DFT results

With r2SCAN+rVV10, against HSE06's band edges, we obtain for a Ge dopant on an As site (GeAs) in SbAsS3 (space group Pnma) a deepest defect level measured from the nearest band edge of 0.89 eV, a donor ionisation energy (E_C − E_D) of 1.02 eV, an acceptor ionization energy of 0.89 eV, a classical energy barrier to non-radiative capture at the defect of 0.27 eV and a peak position of the acceptor luminescence band of 0.73 eV.

Calculations on Tb6Zr6N11 (space group Cm) with r²SCAN yield a shear modulus μ of 136 GPa and a modulus of elasticity of 331 GPa.

With HSE06+D3, we obtain for BaCd2ZnTe4 (space group I-4) a net magnetization of 0.0 μ_B/atom.

Calculations on Ag2HgSnTe2S2 (space group C2) with HSE06 yield a theoretical bandgap energy of 0.7 eV.

Calculations on the MgB2C2 (001) surface (space group Cmce) with r²SCAN yield a surface energy of 1.6 J/m2.

With r²SCAN, we obtain for TaCoNi2 (space group Amm2) a density of 12.49 g/cm3, an E_compound − E_competing phases of 12 meV/atom, a cohesive energy (E_coh) of 5.75 eV atom⁻¹ and an electronic density of states at the Fermi level N(E_F) of 0.24 per eV per atom.

Calculations on Cd13In2Se16 (space group I-42m) with r2SCAN+rVV10 yield a formation energy per atom of -0.7 eV atom⁻¹.

With r2SCAN+rVV10, we obtain for TlGeVO5 (space group P31) a formation energy per atom of -1.9 eV atom⁻¹.

Calculations on the (001) surface of Cu4Si (space group Cmcm) (slab: large) with r²SCAN yield an E_ads(H) from r2SCAN of 0.21 eV.

Calculations on Co2SeS3 (space group R-3) with r²SCAN yield a formation energy per atom of -0.4 eV atom⁻¹.

Calculations on the (2-21) surface of Zn4GaAl5Se12 (space group P1) with r2SCAN+rVV10 yield a surface energy of 0.6 J/m2.

With r²SCAN, we obtain for YWN3 (space group Ia-3) a formation energy per atom of -1.2 eV atom⁻¹.

With r2SCAN+rVV10, we obtain for BaSe2 (space group I4/mcm) a theoretical bandgap energy of 1.1 eV.

With r²SCAN, we obtain for the (301) surface of Th5AgIn2 (space group I4/mcm) a work function φ of 3.5 eV.

Calculations on Li4Zn2GaNbS8 (space group P-42m) with r²SCAN yield a volume of 21 Å^3/atom.

With r2SCAN+rVV10, we obtain for La4Ge3 (space group I-43d) a density of 6.29 g/cm3, a cohesive energy (E_coh) of 5.14 eV atom⁻¹ and an electronic density of states at the Fermi level N(E_F) of 0.028 per eV per atom.

Calculations on KCuZrTeSe2 (space group Cmcm) with r²SCAN yield a net magnetization of 0.0 μ_B/atom.

With r2SCAN+rVV10, we obtain for UOTe (space group P4/nmm) a maximum atomic magnetic moment μ_max of 1.77 Bohr magnetons, a magnetisation μ_0M of 0.39 T, an absolute DOS spin polarization at E_F of 59 % and a lowest energy among non-FM spin configurations, referenced to FM of 5 meV per magnetic atom. In experiments on UOTe (P4/nmm), the ordered moment is 2.1 μB (for U, neutron diffraction).

Calculations on BaCaGeO4 (space group Pnma) with r²SCAN yield a shear modulus μ of 42 GPa and a modulus of elasticity of 108 GPa.

With r²SCAN, we obtain for pyrochlore Cd2Sb2O7 a formation energy per atom of -1.5 eV atom⁻¹.

Calculations on Ti12O23 (space group C2/m) with r²SCAN yield a density of 3.95 g/cm3, an E_compound − E_competing phases of 9 meV/atom, a cohesive energy (E_coh) of 6.76 eV atom⁻¹ and an electronic density of states at the Fermi level N(E_F) of 0.15 per eV per atom.

Calculations on the Cs3InO3 (001) surface (space group Cmce) with r²SCAN yield a H2 adsorption energy ΔE_ads in the molecular state from r2SCAN of -0.14 eV.

Calculations on BaZn4S5 (space group P213) with r2SCAN+rVV10 yield a B_0 of 61 GPa.

With r2SCAN+U+rVV10, we obtain for Ca2Ni5O12 (space group P-1) a formation energy per atom of -1.3 eV atom⁻¹.